Calculated properties

Within PET-OMat-S (machine-learned potential), monoclinic NiW3B4 in Cm, #8 is found to have a formation enthalpy of -0.3 eV atom⁻¹.

Ge3Sn2S5Se5 in P3m1 was studied in r2SCAN+D3(BJ), where its formation enthalpy equals -0.3 eV atom⁻¹.

Within MS1, hexagonal Re2GaC in P63/mmc, #194 is found to have a formation enthalpy of 0.4 eV atom⁻¹.

Within PET-OMat-S (machine-learned potential), tetragonal Ag2HgPbTe4 in I-42m, #121 is found to have a formation enthalpy of -0.1 eV atom⁻¹.

Within DFT-r2SCAN, Mg2TeH2 in I4/mmm is found to have a formation enthalpy of -0.4 eV atom⁻¹.

Within WC, cubic Ag3As in Pm-3m, #221 is found to have a formation enthalpy of 0.4 eV atom⁻¹.

Within revTPSS, Sc3TiN4 in Cmmm is found to have a formation enthalpy of -2.0 eV atom⁻¹.

tetragonal WMoRu2 in P4/mmm, #123 was studied in DFT (LDA), where its formation enthalpy equals 0.1 eV atom⁻¹.

orthorhombic Ca2Ni4B4ON in Cmmm, #65 was studied in DFT (LDA) (remark: doubtful: it includes the strain energy of another functional's geometry), where its formation enthalpy equals -0.9 eV atom⁻¹.

trigonal PtAuNi2Si2 in P3m1, #156 was studied in DFT-r2SCAN, where its formation enthalpy equals -0.3 eV atom⁻¹.

monoclinic Hf3SnO8 in P2, #3 was studied in DFT-r2SCAN, where its formation enthalpy equals -3.3 eV atom⁻¹.

Within PET-OMat-S (machine-learned potential), Ni5AuSn6 in R-3 is found to have a formation enthalpy of -0.2 eV atom⁻¹.